DFT results

compound & system & functional & remark & energy relative to the polar Pca21 film [meV per formula unit] \\
\hline
orthorhombic (oIII, Pca2_1) ZrO$_2$ with 3.12% of its oxygen sites left vacant without charge compensation & in-plane lattice fixed to that of the (111)-oriented polar phase under +2% biaxial strain, own lowest-energy orientation, Zr$_{32}$O$_{62}$ supercell & HSE06 on r2SCAN+rVV10 geometries & not checked against measurements & 0.1 \\